| Formula | System | Theory | Remark | net charge on the attacked W by Bader partitioning [e] | net atomic charge of the leaving O from Bader analysis [e] | Bader charge on the Br atom of the molecule [e] | net atomic charge of the transferred H from Bader analysis [e] |
|---|---|---|---|---|---|---|---|
| amorphous WO3 | reaction W-O + HBr → W-Br + H-O of one molecule with one W-O bond, at one 2.02 Å bond picked for a low transition state, with the attacked W bonded to 5 O, and the leaving O to 2 W at an angle of 145° to the bond, in the product | r²SCAN+rVV10 | a learned potential made the glass; other bonds change too; its cells are open ones, with large voids; the molecule splits at another bond first; the attacked bond doesn't fully break | 2.90 | -1.25 | -0.40 | 0.68 |